First-principles data

## h-BN in P63/mmc, B on N's site next to a vacancy of N, at the measured lattice, charge 0, spin 1/2, about Cs symmetry, nucleus: B with 1 N at 1.49 Å and 1 B at 1.63 Å, 1.63 Å from the atom with the most spin
HSE06 hybrid DFT results
remark: in a test radical the isotropic part was over 25% off the all-electron value
principal ¹¹B hyperfine coupling constant of smallest magnitude: 0.44 MHz
intermediate-magnitude principal value of the ¹¹B hyperfine tensor: -2.15 MHz
¹¹B hyperfine tensor eigenvalue of largest magnitude: 36.2 MHz
core spin-polarisation contribution to the ¹¹B Fermi contact term: -15.6 MHz